DFT results

formula	method	remark	per-path rate constant for adatom exchange with a surface atom at 25 °C [s⁻¹]	per-path rate constant for adatom exchange with a surface atom at 100 °C [s⁻¹]	per-path rate constant for adatom exchange with a surface atom at 250 °C [s⁻¹]	per-path rate constant for adatom exchange with a surface atom at 400 °C [s⁻¹]
single Ru adatom on Si-substituted Cu(111) (Si in 1/4 of the top layer)	transition-state theory on PBEsol with r²SCAN+rVV10's prefactor	not checked against measurements; functionals disagree on its spin; the added element's arrangement is assumed; the prefactor is assumed, and may be tenfold off	4e-06	0.017	230	45000